{"compound": "tantalum ruthenium rhodium germanide TaRuRhGe", "system": "(100) film, thickness ≈ 8 Å, Co substituted for the outermost Rh", "method": "HSE06", "calculated bandgap [eV]": 0.0}
{"compound": "(110) tetragonal intermetallic WRh surface", "space_group": "P4/mmm", "system": "film thickness 9.7 Å", "method": "WC", "calculated bandgap [eV]": 0.0, "lab value": "bulk WRh (phase not stated): band gap = 0 eV (a metal, no gap)"}
{"compound": "wolframite-type ScTaO4", "space_group": "P2/c", "system": "Cd substituting for Sc, 1 in 4", "method": "PET-OMat-S+D3(BJ) (machine-learned potential)", "substitution energy [eV]": 8.0}
{"compound": "(100) orthorhombic lead tin sulfide Pb2SnS3 surface", "space_group": "Immm", "system": "film thickness 4.1 Å", "method": "HSE06", "calculated bandgap [eV]": 2.2}
{"compound": "MgSc6Cu5", "space_group": "Cmmm", "system": "(010) surface, 6.9 Å film", "method": "r²SCAN", "γ_surf [J/m²]": 1.4}
{"compound": "(110) monoclinic ordered Ta0.5Nb0.5Ge2 surface", "space_group": "C2/m", "system": "film thickness 9.4 Å", "method": "HSE12+SOC", "work function [eV]": 4.8}
{"compound": "intermetallic Fe2Pd6Ag", "system": "(001) film, approximately 8 Å thick, indexed in the unit cell of the ordered structure", "method": "HSE06", "net magnetic moment μ [μB/atom]": 1.0}
{"compound": "tetragonal intermetallic WCr4", "space_group": "I4/m", "method": "PBEsol", "near-Fermi-level density of states (DOS, window half-width ≈ 0.4 eV) [states/eV per atom]": 0.769}
{"compound": "CsSrF3", "space_group": "R-3c", "system": "neutral Li interstitial, 30-atom cell, from the pure elements", "method": "SevenNet-l3i5+D3(BJ) (machine-learned potential)", "E_form [eV]": -0.8}
{"compound": "tetragonal molybdenum cobalt nickel silicide MoCoNi2Si5", "space_group": "I-4m2", "system": "neutral Ni-on-Co antisite (Ni_Co), 45-atom simulation cell, with respect to the elemental phases", "method": "SevenNet-0 (machine-learned potential)", "E_form [eV]": 0.2}
{"compound": "monoclinic intermetallic Ag5Cu3", "space_group": "C2/m", "method": "MEAM (force field)", "remark": "without LO-TO splitting", "highest optical phonon frequency at Γ [cm^-1]": 231}
{"compound": "FePd3", "space_group": "P63/mmc", "system": "Ru substituting for Fe, 1 in 6", "method": "PBEsol", "substitution energy [eV]": 1.1}